Ti3Co2Ir3 in P-62m, -1.2% uniaxial strain along [0001] by CHGNet 0.3.0 (machine-learned potential) -> lowest Γ-point phonon frequency excluding acoustic modes (imaginary reported as negative) 51.77 1/cm
rhombohedral lead(II) zirconate in R3m by PBEsol -> lowest Γ-point phonon frequency excluding acoustic modes (imaginary reported as negative) 83.64 1/cm, ε_∞ (isotropic average) 6.007, directionally averaged long-wavelength refractive index 2.451, birefringence (n_e − n_o) -0.061 [expt.: PbZrO3 (Pbam): electronic permittivity = 4.8, refractive index = 2.2 (at 589 nm, greatest principal value)]
V7Cr in I4/mmm by HSE06 -> lowest Γ-point phonon frequency excluding acoustic modes (imaginary reported as negative) 106.5 1/cm
VYS4 in P-1, at 3 GPa by PET-OMat-S+D3(BJ) (machine-learned potential) -> lowest Γ-point phonon frequency excluding acoustic modes (imaginary reported as negative) 84.79 1/cm
SnCu4SiS6 in Cm by PET-OMat-S (machine-learned potential) -> lowest Γ-point phonon frequency excluding acoustic modes (imaginary reported as negative) 56.29 1/cm
aluminium tetraoxycarbide in I-4 by PBEsol -> lowest Γ-point phonon frequency excluding acoustic modes (imaginary reported as negative) 256.5 1/cm, ε_∞ (isotropic average) 3.622, directionally averaged long-wavelength refractive index 1.903, birefringence (n_e − n_o) 0.035 [expt.: Al4CO4 (orthorhombic): refractive index = 1.985 (at 589 nm, least principal value)]
RhLa2 in R-3m by optB88-vdW -> lowest Γ-point phonon frequency excluding acoustic modes (imaginary reported as negative) 78.42 1/cm
Ag2SiS3 in Cc, -2% uniaxial strain along [010] by PBEsol -> lowest Γ-point phonon frequency excluding acoustic modes (imaginary reported as negative) 28.96 1/cm
Zn2TiSi in P4/mmm, +2% biaxial strain in the (001) plane by HSEsol -> lowest Γ-point phonon frequency excluding acoustic modes (imaginary reported as negative) 157.8 1/cm
SnTiO3 in P21/m, -2.4% biaxial strain in the (010) plane by rVV10 -> lowest Γ-point phonon frequency excluding acoustic modes (imaginary reported as negative) 46.18 1/cm
Sn2Cu2Zr in I4/mmm by r2SCAN -> lowest Γ-point phonon frequency excluding acoustic modes (imaginary reported as negative) 39.11 1/cm
PdCu4 in I4/m, +0.75% uniaxial strain along [001] by PBEsol -> lowest Γ-point phonon frequency excluding acoustic modes (imaginary reported as negative) 149.0 1/cm